{"formula": "Mn₃Fe₃Ga₂", "sg": "No. 12", "case": "+2.4% isotropic strain within the (010) plane", "xc": "optB86b-vdW", "magnetization M [Bohr magnetons per atom]": 1.23}
{"formula": "MnFe₂Pd₄Pt₅", "sg": "No. 25", "xc": "LDA (VWN)", "magnetization M [Bohr magnetons per atom]": 1.07}
{"formula": "Hg₂CrGe₂", "sg": "No. 44", "xc": "GGA-PBEsol", "magnetization M [Bohr magnetons per atom]": 0.76}
{"formula": "FeOCl", "case": "two-dimensional (2D) nanosheet", "xc": "GGA-PBEsol", "remark": "not the ground state", "magnetization M [Bohr magnetons per atom]": 1.31}
{"formula": "MnCoPt₃Ni₃", "sg": "No. 115", "xc": "WC", "magnetization M [Bohr magnetons per atom]": 0.04}
{"formula": "Ba₂NiGaF₉", "sg": "No. 4", "xc": "r²SCAN", "magnetization M [Bohr magnetons per atom]": 0.15}
{"formula": "Fe₂Co₃Cu₃", "sg": "No. 99", "case": "+1.2% isotropic strain within the (001) plane", "xc": "GGA-PBE", "magnetization M [Bohr magnetons per atom]": 1.27}
{"formula": "Li₂MnN₂", "sg": "No. 164", "xc": "LDA (VWN)", "magnetization M [Bohr magnetons per atom]": 0.59}